Relaxed structures from a DFT study of N on O's site near the interface of amorphous HfO2 on amorphous InGa3Zn2O8

They can include metastable forms and reference structures, such as a clean host or a free molecule. Learned potentials proposed many of the starting structures, and made any amorphous part.

A periodic cell (Ga60Hf80In20NO319Zn40, charge -1), relaxed in HSE06:
520
Lattice="11 11 0 -11 11 0 0 0 25.96" pbc="T T T"
O -4.757 8.411 0.021
O 6.24 8.416 0.017
Ga 0.858 4.858 0.158
Ga 0.853 15.85 0.153
O 0.64 1.351 0.403
O 0.636 12.349 0.405
Ga -9.212 9.369 0.561
Ga 1.791 9.376 0.565
O 4.496 5.758 0.739
O -6.715 10.992 0.665
O 4.288 10.994 0.667
O 4.499 16.754 0.736
O -0.735 5.856 0.931
O 0.458 8.12 0.854
O -7.58 8.463 0.908
O 3.42 8.465 0.911
O -0.737 16.849 0.927
O 0.453 19.116 0.854
Zn -6.237 12.895 0.987
Zn 4.764 12.893 0.995
In -1.24 2.443 1.111
In -1.244 13.442 1.106
O -3.289 9.971 1.291
O 7.717 9.966 1.286
O 1.812 5.519 1.648
O 1.812 16.515 1.641
O -3.827 5.853 1.703
Zn 7.297 11.849 1.687
Zn -3.707 11.855 1.69
O -3.826 16.851 1.696
Zn -3.938 7.971 1.778
Zn 7.064 7.969 1.771
In -1.221 9.802 1.827
In 9.782 9.799 1.824
O -9.956 10.379 1.958
O 1.042 10.381 1.962
Ga -6.51 9.776 2.091
Ga 4.491 9.775 2.092
O -4.788 13.625 2.139
O 6.216 13.623 2.14
Zn -5.311 15.584 2.065
Zn 5.692 15.58 2.071
Ga -9.594 12.293 2.151
Ga 1.403 12.294 2.154
O -7.848 13.032 2.19
O 3.151 13.032 2.194
Ga 0.5 17.773 2.248
Ga 0.499 6.777 2.252
O 0.589 3.027 2.406
In 3.455 6.768 2.449
O -2.006 7.784 2.355
O 0.588 14.028 2.407
In 3.456 17.766 2.444
O -2.006 18.779 2.353
Ga -2.115 5.624 2.532
O -1.653 11.856 2.474
O 9.348 11.854 2.474
O -2.098 14.733 2.547
Ga -2.116 16.622 2.529
O -2.094 3.735 2.552
Zn 2.605 3.851 2.695
Zn 2.603 14.852 2.694
O -5.794 8.08 2.86
O 5.207 8.079 2.861
O -5.228 11.053 2.979
O 5.772 11.051 2.977
O 1.712 7.848 3.137
O 1.714 18.845 3.132
O 4.214 4.915 3.367
O 4.213 15.914 3.366
O -0.414 5.799 3.538
O -7.661 10.168 3.478
O 3.339 10.167 3.479
O -0.414 16.797 3.535
Zn -3.458 13.888 3.609
Zn 7.547 13.881 3.611
Ga -9.493 9.649 3.73
Ga 1.507 9.651 3.734
Zn -6.951 12.012 3.708
Zn 4.044 12.009 3.712
Ga 0.146 4.074 3.89
Ga 0.147 15.074 3.894
O -0.715 9.636 3.974
O -0.713 20.633 3.971
O -9.834 11.752 4.09
O 1.165 11.752 4.094
O -2.816 6.048 4.3
O -2.817 17.044 4.298
In -1.967 7.96 4.498
Ga -4.262 10.648 4.466
Ga 6.739 10.645 4.462
In -0.921 11.784 4.507
In 10.081 11.783 4.505
In -1.965 18.956 4.495
O 1.882 4.287 4.561
O 1.883 15.291 4.562
Ga -5.573 7.874 4.713
Ga 5.428 7.874 4.713
O -3.922 8.882 4.681
O 7.081 8.881 4.681
O 3.464 6.903 4.885
O -2.98 11.951 4.947
O 8.019 11.952 4.943
O 3.469 17.905 4.88
O -0.761 2.961 5.036
O -0.761 13.96 5.038
O -4.399 14.566 5.093
O 6.597 14.57 5.087
Ga 3.448 5.058 5.157
Ga 3.45 16.061 5.157
O -7.32 12.962 5.281
O 3.675 12.953 5.289
Ga -3.787 5.193 5.555
O 1.602 9.291 5.586
Ga -3.785 16.191 5.557
O 1.601 20.289 5.581
O -5.107 6.437 5.717
O 5.893 6.435 5.715
O -5.141 11.233 5.972
O 5.857 11.23 5.967
In -9.098 12.246 6.023
In 1.897 12.238 6.032
Ga 2.754 8.022 6.138
Ga 2.756 19.024 6.13
Zn -5.938 13.908 6.174
Zn 5.06 13.909 6.167
O -6.434 8.689 6.34
O 4.566 8.689 6.337
O -1.275 7.895 6.449
O -1.273 18.891 6.446
O -0.203 0.318 6.561
O -0.204 11.317 6.565
Zn 0.01 9.312 6.698
Zn 0.007 20.312 6.691
Ga -0.556 3.398 6.804
O 4.062 4.532 6.829
Ga -3.565 12.096 6.765
Ga 7.433 12.091 6.76
Ga -0.563 14.395 6.807
O 4.066 15.534 6.829
Ga -6.263 10.373 7.114
Ga 4.735 10.372 7.109
O 1.046 2.634 7.315
O -0.458 5.143 7.29
O -3.054 5.181 7.27
O 1.04 13.631 7.321
O -0.461 16.14 7.287
O -3.054 16.181 7.271
Zn -5.342 7.228 7.42
Zn 5.662 7.227 7.417
O -7.979 10.996 7.38
O 3.02 10.992 7.392
O -1.916 2.326 7.57
Ga -1.882 6.611 7.62
O -4.686 13.318 7.575
O -1.922 13.324 7.575
O 6.314 13.319 7.564
Ga -1.884 17.613 7.621
O 2.043 7.429 7.72
O 2.048 18.415 7.707
O -2.705 10.756 7.782
O 8.298 10.757 7.778
O -3.595 7.643 8.218
O 7.409 7.648 8.211
Ga -1.103 11.645 8.199
Ga 9.899 11.648 8.192
Zn 0.921 5.894 8.289
Zn 0.921 16.889 8.28
O -5.224 10.389 8.608
O 5.777 10.393 8.601
In -3.315 3.602 8.674
O 0.41 9.792 8.668
In -3.319 14.608 8.687
O 0.414 20.787 8.659
Ga 4.198 4.674 8.767
Ga 7.446 9.408 8.846
Ga 4.203 15.667 8.769
O -6.455 6.654 8.892
O 4.538 6.663 8.882
Ga -3.555 9.406 8.851
Ga -8.802 10.336 8.898
Ga 2.198 10.331 8.912
Zn 1.778 2.653 9.022
Zn 1.772 13.652 9.026
O 3.765 13.876 9.147
O -0.802 6.888 9.21
Zn 5.462 12.544 9.178
Zn -5.544 12.561 9.194
O -7.233 13.881 9.151
O -0.799 17.889 9.21
Ga 2.849 18.386 9.447
Ga 2.85 7.388 9.463
O -4.999 15.647 9.54
O 2.371 5.463 9.603
O -7.547 9.173 9.572
O 3.454 9.176 9.602
O 6.009 15.633 9.555
O 2.371 16.458 9.594
Ga -0.28 8.682 10.02
O -9.056 11.78 9.956
O 1.939 11.773 9.974
O -1.109 11.986 10.026
O 9.9 11.98 10.02
Ga -0.273 19.683 10.015
O -2.055 9.308 10.113
O 8.95 9.31 10.115
O 7.177 13.048 10.08
O -3.842 13.076 10.11
In -4.686 6.633 10.206
In 6.3 6.634 10.208
O -2.141 4.155 10.437
O -2.126 15.158 10.429
O -4.579 8.822 10.472
O 6.424 8.826 10.466
O 1.335 7.827 10.613
O 1.342 18.818 10.603
Ga -1.453 5.862 10.678
Ga -6.134 9.884 10.661
Ga 4.872 9.89 10.678
Ga -1.445 16.859 10.678
O 1.114 3.149 10.752
O -6.2 11.701 10.76
O 4.814 11.71 10.76
O 1.13 14.144 10.766
Ga 8.311 11.937 11.009
Ga -2.702 11.953 11.019
Zn -10.512 11.444 11.133
Zn 0.466 11.432 11.134
O -2.861 17.851 11.149
O -2.859 6.855 11.161
In -7.7 12.995 11.224
In 3.299 12.994 11.213
Ga 1.837 4.794 11.416
Ga 1.845 15.805 11.405
Zn -3.742 14.494 11.594
Zn 7.234 14.471 11.555
O 3.536 4.012 11.696
O -0.036 5.324 11.691
Ga -3.053 8.825 11.675
Ga 7.951 8.8 11.665
O 3.534 15.014 11.695
O -0.024 16.318 11.694
O 5.015 6.702 11.846
O -5.918 6.664 11.88
O 0.071 9.588 11.86
O 0.095 20.59 11.851
In -0.73 3.151 12.039
In -0.706 14.146 12.052
O -3.304 10.69 12.192
O 7.699 10.675 12.19
O -6.478 9.368 12.373
O 4.574 9.411 12.404
Ga 4.717 5.073 12.528
Ga 1.124 8.027 12.505
O -2.617 13.119 12.497
O 8.342 13.098 12.496
Ga 4.719 16.051 12.545
Ga 1.14 19.024 12.495
O -0.068 1.278 12.794
O 2.094 6.304 12.827
O -0.008 12.283 12.815
O 2.116 17.306 12.821
O -8.286 11.916 12.884
O 2.817 11.936 12.924
O 6.224 15.11 12.971
O -4.695 15.299 12.957
Zn 5.694 8.046 13.187
Zn -5.303 8.066 13.191
O 1.244 3.696 13.323
O 7.602 8.226 13.349
O 1.277 14.701 13.349
O -0.408 7.394 13.427
O -3.397 8.233 13.353
O -0.402 18.393 13.405
Zn -0.657 10.419 13.468
Zn 10.387 10.413 13.461
Zn -7.537 10.245 13.598
Zn 3.452 10.21 13.628
O -1.319 4.207 13.808
O -1.281 15.206 13.824
Hf 0.247 5.505 13.878
Hf 0.268 16.512 13.883
Hf 1.5 1.906 14.115
O 2.122 8.6 14.051
Hf 7.403 11.78 14.077
Hf -3.621 11.859 14.113
Hf 1.563 12.913 14.112
O 2.109 19.603 14.053
O 4.27 5.206 14.363
O 4.319 16.23 14.392
Zn -2.084 7.451 14.526
Zn -2.079 18.441 14.517
N -5.284 13.029 14.628
Hf 3.185 6.894 14.71
O 8.931 10.666 14.713
O 5.722 13.004 14.7
Hf 3.198 17.92 14.713
O -2.068 10.674 14.757
O -6.061 7.922 14.971
O 4.931 7.907 14.969
O 0.56 10.79 15.044
Hf -5.229 15 15.016
Hf 5.771 14.997 15.043
O -10.441 10.856 15.067
O -4.846 10.573 15.313
O 6.132 10.597 15.271
O 8.422 13.103 15.337
O 1.663 5.658 15.372
O -2.477 13.136 15.351
O 1.682 16.673 15.374
O -7.675 10.559 15.492
O 3.312 10.559 15.53
O -8.096 13.377 15.521
O 3.037 13.415 15.499
O -3.636 5.011 15.603
O -0.902 5.906 15.633
O -3.624 16.05 15.631
O -0.892 16.943 15.629
O 0.24 2.291 15.698
Hf -1.812 4.025 15.823
O 0.421 13.179 15.774
Hf -1.848 15.076 15.826
Hf -6.333 11.993 16.039
Hf -9.382 9.475 16.131
Hf -1.043 11.824 16.105
Hf 9.912 11.841 16.102
Hf 4.609 11.969 16.111
O -3.025 18.895 16.142
O -3.034 7.854 16.164
Hf 1.581 9.446 16.15
Hf -4.816 8.838 16.441
Hf 6.176 8.835 16.426
O 2.715 7.662 16.6
O 2.725 18.679 16.597
O 0.008 8.091 16.704
O 0.023 19.115 16.708
O 5.428 14.929 17.032
O -5.562 14.977 17.041
O -0.027 4.12 17.114
Hf 0.691 6.189 17.085
O -0.024 15.104 17.073
Hf 0.696 17.203 17.081
Hf 1.803 2.983 17.152
Hf 1.841 13.979 17.15
O -5.51 7.139 17.547
O -0.858 10.359 17.503
O 10.103 10.375 17.494
O 5.502 7.17 17.56
O -5.07 12.188 17.618
O 5.959 12.191 17.61
O -2.536 4.262 17.727
Hf -1.851 8.477 17.737
Hf -1.849 19.477 17.734
Hf -4.132 5.595 17.797
O -2.534 15.246 17.751
Hf -4.144 16.58 17.796
O -1.494 1.832 17.88
O -3.486 9.681 17.899
O 4.95 9.692 17.917
O 7.494 9.668 17.9
O -8.81 10.091 17.878
O 2.169 10.072 17.893
O -1.457 12.805 17.896
O -7.517 12.934 17.922
O 3.514 12.861 17.883
O 2.189 4.824 18.014
O -6.019 9.648 17.974
O 2.192 15.819 18.014
Hf -7.298 8.05 18.435
Hf 3.698 8.062 18.431
O 1.02 1.722 18.515
O 1.08 12.769 18.564
O -2.748 6.832 18.689
O -2.737 17.825 18.674
Hf -5.731 13.83 18.78
Hf 5.288 13.82 18.798
Hf -0.948 3.639 18.924
O -0.234 5.762 18.935
Hf -0.925 14.622 18.911
O -0.226 16.747 18.921
O 1.671 7.502 18.994
O 1.67 18.497 18.986
Hf -4.605 10.918 19.202
Hf 6.415 10.916 19.201
Hf 10.088 11.413 19.234
Hf -0.931 11.389 19.255
Hf -8.322 11.499 19.293
Hf 2.684 11.485 19.305
O 6.108 15.731 19.429
O -0.858 8.429 19.548
O -4.879 15.728 19.451
O -0.853 19.418 19.543
O 3.845 6.427 19.663
O 3.843 17.421 19.668
O -4.098 13.077 19.798
O 6.92 13.08 19.804
Hf 1.784 5.609 19.917
Hf 1.784 16.605 19.917
O -6.381 11.914 19.989
O 4.637 11.919 19.981
O -7.742 9.392 20.092
O 3.276 9.399 20.091
O -2.648 10.793 20.114
O 8.371 10.793 20.102
O -10.212 10.768 20.162
O 0.789 10.772 20.174
O 0.748 3.873 20.316
O -2.126 4.521 20.303
O 0.753 14.878 20.332
O -2.102 15.505 20.309
Hf -1.538 6.508 20.45
O -6.794 14.435 20.438
O 4.205 14.428 20.436
Hf -1.535 17.497 20.438
O -1.113 2.063 20.452
Hf 0.978 8.761 20.505
O -1.098 13.049 20.451
Hf 0.98 19.759 20.502
O -4.867 9.746 20.932
O 6.145 9.741 20.914
O -8.637 12.594 21.119
O 2.385 12.572 21.133
Hf 4.736 5.319 21.178
Hf 4.735 16.316 21.18
O 0.41 6.792 21.279
O -2.947 7.689 21.329
Hf -3.443 14.283 21.254
Hf 7.576 14.273 21.276
O 0.411 17.782 21.272
O -2.937 18.685 21.325
Hf 0.566 2.271 21.531
Hf 0.584 13.257 21.516
O 2.658 5.597 21.745
O 2.661 16.591 21.747
Hf -2.917 9.634 21.8
Hf 8.103 9.63 21.788
Hf -6.632 9.049 21.861
Hf 4.382 9.049 21.863
O -0.745 9.472 21.928
O -0.729 20.468 21.928
O -4.374 4.918 21.991
O -5.721 7.18 22.009
O 5.282 7.184 22.008
Hf -6.791 12.999 21.984
Hf 4.22 12.997 21.994
O -4.377 15.924 21.998
O 2.284 8.443 22.143
O 2.277 19.436 22.148
O -1.876 5.74 22.514
O -6.77 10.962 22.53
O 4.26 10.962 22.535
O -4.789 13.154 22.509
O 6.226 13.152 22.516
O -1.877 16.742 22.525
O -2.304 2.804 22.908
O -2.321 13.798 22.889
O -6.776 14.964 22.898
O 4.232 14.961 22.9
Hf -3.782 6.693 22.952
Hf -3.779 17.698 22.953
O 0.486 3.458 23.126
Hf 1.63 6.776 23.067
O 0.492 14.439 23.119
Hf 1.626 17.767 23.065
O 0.427 0.931 23.241
O 0.428 11.922 23.238
O 7.123 8.744 23.445
O -3.869 8.733 23.463
O 8.666 10.742 23.481
O -2.347 10.75 23.486
Hf -0.356 10.148 23.728
Hf -0.342 21.145 23.731
Hf -1.325 4.344 23.828
Hf -1.318 15.319 23.805
O 0.343 8.217 23.978
O -6.75 8.924 24.017
O 4.248 8.922 24.018
O -7.836 12.708 24.026
O 3.172 12.704 24.022
O 0.343 19.208 23.977
O 3.086 6.356 24.412
Hf -3.903 13.229 24.398
Hf 7.1 13.229 24.413
O 3.085 17.353 24.412
O 0.293 5.795 24.495
O -5.229 5.975 24.469
O 5.769 5.975 24.471
O 0.288 16.786 24.49
Hf -7.074 10.861 24.561
Hf 3.935 10.859 24.566
Hf 1.274 2.169 24.676
O -4.918 11.327 24.706
O 6.094 11.326 24.716
Hf 1.277 13.156 24.674
Hf 4.133 4.488 24.769
O -2.584 6.725 24.761
Hf 4.131 15.487 24.773
O -2.602 17.762 24.769
O -2.983 3.994 24.983
O -9.077 10.313 24.973
O 1.933 10.324 24.98
O -2.976 14.994 24.97
Hf -3.517 9.936 25.127
Hf 7.492 9.927 25.119
Hf -0.82 7.365 25.384
Hf -6.393 7.46 25.357
Hf 4.606 7.46 25.361
O -5.58 14.025 25.407
O 5.417 14.022 25.411
Hf -0.822 18.358 25.381
O -0.336 3.499 25.524
O 2.321 3.824 25.462
O -1.408 9.428 25.488
O -0.337 14.489 25.515
O 2.32 14.817 25.459
O -1.399 20.431 25.486
Zn -3.783 5.527 25.794
Zn -3.774 16.524 25.787
O -2.786 12.368 25.897
O 8.225 12.371 25.901
